{"formula": "Ga2PAs", "sg": "C2", "case": "neutral Ga vacancy (next to 2 As and 2 P), 36-atom cell", "xc": "DFT-PBE", "mean outward shift of the defect site's first shell of neighbours [Å]": -0.154, "largest shift of a host atom [Å]": 0.254}
{"formula": "Ga3AlN4", "sg": "P-43m", "case": "neutral Al vacancy, 32-atom cell, from the pure elements", "xc": "DFT-PBE", "formation energy [eV]": 8.77}
{"formula": "trigonal MnCrTe2", "sg": "P-3m1, trigonal", "case": "(11-20) surface plane, 8.4 Å thick layer", "xc": "PET-OMat-S (machine-learned potential)", "surface energy [J/m2]": 0.44}
{"formula": "HfTiO4", "sg": "P21/m", "case": "F substituting for O (site 2 of 4), 12.5% F", "xc": "DFT-PBEsol", "lattice constant a [Å]": 6.356, "lattice constant b [Å]": 3.894, "lattice constant c [Å]": 8.806, "mean distance from the doped site to its 2 nearest neighbours [Å]": 2.015, "change in volume per atom [%]": -1.365}